zircon-type O$_{4}$ScV, Pb-for-Sc substitution, 12.5% Pb
functional: r2SCAN
net spin magnetisation per cell: 1 μ_B
maximum local spin moment: 0.225 μ_B

CaLa$_{2}$NSn [P2/m], S-for-N substitution, 1 in 6
functional: HSE06
density of states within about 0.4 eV of the Fermi energy: 0.429 states/eV per atom

AlAsC$_{2}$Nb$_{4}$ [P$\bar{6}$m2]
functional: SevenNet-0 (machine-learned potential)
C44: 64.38 GPa
Poisson's ratio ν$_{H}$ in the Hill approximation: 0.342
longitudinal wave velocity of the polycrystalline aggregate: 6.021 km/s
transverse acoustic velocity v$_{T}$ in polycrystalline form: 2.952 km/s
Debye temperature from elastic constants: 401.3 K

CaCu$_{2}$O$_{4}$Sr [I4/mmm]
functional: PBEsol
incompressibility: 128 GPa

Fe$_{2}$OsP$_{4}$Ru [Pm]
functional: HSE06
net spin moment: 0.16 μB per atom

BaKSb [F$\bar{4}$3m], Te-for-Sb substitution, 1 in 8
functional: r2SCAN
cell length a: 8.248 Å

AlBa$_{3}$Ga$_{2}$Ir$_{3}$Sr$_{3}$ [Cm]
functional: PET-OMat-S (machine-learned potential)
V/N: 34.8 A^3/atom

GeN$_{2}$Sc$_{3}$ [P6$_{3}$/mmc], neutral Sc vacancy defect (3-fold site), 36-atom cell, from the pure elements
functional: HSE06
remark: doubtful: it includes the strain energy of another functional's geometry
E$_{f}$: 3.83 eV

AsFe$_{2}$NSr [Cmcm], P-for-As substitution, 1 in 6
functional: r2SCAN
density of states within about 0.4 eV of the Fermi energy: 0.552 states/eV per atom
spin polarisation in the vicinity of the Fermi level: -13.72 %
net spin magnetisation per cell: 37.31 μ_B
maximum local spin moment: 2.830 μ_B

layered hexagonal MgMoN$_{2}$
functional: MS1
calculated direct band gap: 1.846 eV

Ag$_{6}$MgY [C2/m], Hf-for-Y substitution, 1 in 4
functional: rev-vdW-DF2
density of states within about 0.4 eV of the Fermi energy: 0.369 states/eV per atom

CaMgB8 [Pmn21]
functional: r2SCAN
mean separation ⟨d⟩ between calcium and its 11 closest neighbors: 2.687 Å

C15 TaV2 [Fd-3m], Mn substituting for V, 1 in 16
functional: AM05
remark: doubtful: it includes the strain energy of another functional's geometry
substitutional energy: -1.09 eV

FO$_{7}$Ta$_{3}$ [Cmmm], (010) face, 5.3 Å film
functional: r2SCAN
conduction band minimum below the vacuum level: 3.25 eV

Au$_{2}$SrZn$_{2}$ [Cmme], Ga-for-Zn substitution (4-fold site), 1 in 12
functional: PBEsol
density of states within about 0.4 eV of the Fermi energy: 0.430 states/eV per atom

CaMg$_{2}$S$_{3}$ [P$\bar{3}$m1], neutral Ca vacancy defect, 24-atom cell
functional: LDA
remark: doubtful: the moment doesn't fit the electron count, so bands are partly filled on this k-mesh
net spin magnetisation per cell: 1.711 μ_B
maximum local spin moment: 0.224 μ_B

In4Ga2N3As3 [P3m1], Cd substituting for In (site 4 of 4), 1 in 16
functional: LDA
remark: doubtful: it includes the strain energy of another functional's geometry
substitutional energy: 0.19 eV

BiIn$_{9}$Mg$_{2}$ [P4/mmm], Cd-for-Mg substitution, 1 in 4
functional: PBEsol
density of states within about 0.4 eV of the Fermi energy: 0.425 states/eV per atom

AsGeSe [C2/m]
functional: optB86b-vdW
electron band mass: 0.13 m_e

Al$_{4}$Ni$_{5}$Zr [P4/mmm], neutral Zr vacancy defect, 40-atom cell, from the pure elements
functional: HSE06
remark: doubtful: it includes the strain energy of another functional's geometry
E$_{f}$: 2.09 eV

InAlN2 [R3m]
functional: r2SCAN
cell length a: 3.302 Å
c lattice constant: 32.88 Å

CdZnSeTe [Cc]
functional: r2SCAN
cell length a: 8.682 Å
lattice parameter b: 8.680 Å
c lattice constant: 7.405 Å

Ta3NbO10 [Cm]
functional: HSE06
calculated max. energy gap near E$_{F}$: 3.049 eV
calculated HOMO-LUMO energy gap ΔE$_{HL}$: 3.049 eV

Pt$_{2}$Ti$_{3}$Zn [Pmma], Mg-for-Ti substitution (next to 6 Pt, 4 Ti and 2 Zn), 1 in 12
functional: PBEsol
density of states within about 0.4 eV of the Fermi energy: 0.915 states/eV per atom
net spin magnetisation per cell: 0.000 μ_B
maximum local spin moment: 0.000 μ_B

AgBr$_{3}$Mn [C2/m], neutral Br vacancy defect (site 2 of 2), 30-atom cell
functional: PBEsol
net spin magnetisation per cell: 29 μ_B
maximum local spin moment: 4.446 μ_B

Pt$_{2}$S$_{8}$Se$_{2}$Sn$_{3}$ [P3m1]
functional: HSE06+D3(BJ)
calculated max. energy gap near E$_{F}$: 1.086 eV
calculated HOMO-LUMO energy gap ΔE$_{HL}$: 1.086 eV

AlGa$_{2}$Hf$_{2}$ [Fdd2]
functional: PBEsol
lowest zone-centre optic mode frequency (negative when imaginary): 71.47 cm⁻¹

RuTi$_{2}$Zn [P4/mmm], neutral Zn vacancy defect, 32-atom cell
functional: WC
density of states within about 0.4 eV of the Fermi energy: 0.673 states/eV per atom

HfMgN$_{2}$ [P3m1]
functional: AK13
remark: doubtful
harmonic mean of the directional hole effective masses: 0.609 m_e

Bi2Te3-type In$_{2}$Te$_{3}$, Cd-for-In substitution, 1 in 14
functional: HISS
density of states within about 0.4 eV of the Fermi energy: 0.221 states/eV per atom

Se$_{4}$Ti$_{5}$ [I4/m]
functional: PBEsol
ΔH$_{f}$: -1.15 eV/atom

MgN$_{5}$Ti$_{4}$ [Immm], (001) face, 14.9 Å film
functional: BEEF-vdW
remark: doubtful: it includes the strain energy of another functional's geometry
surface energy γ: 2.87 J m⁻²